formula  space group  method  remark  volume per atom [Å3/atom]
FeScB2O6  R-3  PBEsol  not the ground state  9
Pb3Ca2O8  C2/m  PBEsol  -  15